Computed values

Calculations on YTaSi2 (space group Pmc2_1) with PBE yield an average DOS within approximately ±0.2 eV of the Fermi level of 0.265 states/eV per atom.

Calculations on the (010) facet of Ta2NbCN2 (space group Amm2) (4.6 Å slab) with PBEsol yield an average DOS within approximately ±0.2 eV of the Fermi level of 0.987 states/eV per atom.

With PBE, we obtain for the (110) facet of Fe3PtPd2 (space group P4/mmm) (3.8 Å slab) an average DOS within approximately ±0.2 eV of the Fermi level of 1.042 states/eV per atom, a spin polarisation of the electronic states near the Fermi level of -70.68 % and a maximum local spin moment of 3.100 μB.

Calculations on the (100) facet of HfWTe8 (space group P422) (19.8 Å slab) with PBE yield an average DOS within approximately ±0.2 eV of the Fermi level of 0.542 states/eV per atom.